Simulation summary

compound, space group, functional, bulk elastic modulus [GPa]
Cu5Si, P-62m, DFT (PBEsol), 171